| compound | system | functional | remark | oxygen-17 quadrupolar coupling C_Q [MHz] |
|---|---|---|---|---|
| amorphous-phase InGaZnO₄ | O atom (bonded to 2 In and 2 Zn; 2.68 Å from the defect) at an O vacancy holding one H (charge -1; as H on metal; the missing O was bonded to 2 In, 1 Ga and 1 Zn; nearest metals In at 1.6 Å, In at 2.0 Å, Zn at 2.2 Å, Ga at 3.3 Å and Ga at 3.4 Å) | HSE06 on r2SCAN geometries | such values missed their lab check; a learned potential made the glass; metals trap two of the electrons, and in HSE06 such forms are almost never as stable as charge +1; the sign means little, as η is near 1 | -2.68 |